Simulation summary

the Sr-Ca-Ag-Hg compound Sr5CaAg4Hg2 (space group C2/m, #12) (on the lattice of Sr5CaAg4Zn2) was studied in r²SCAN, where its mean distance to the closest neighbouring atom equals 3.279 Å and its mean distance d_avg of the 8 nearest atoms from the Hg site equals 3.348 Å. Within PET-MAD-S 1.6 (machine-learned potential), the magnesium mercury telluride MgHgTe2 (space group P3m1, #156) (remark: without LO-TO splitting) is found to have an ω_max(Γ) of 248 1/cm.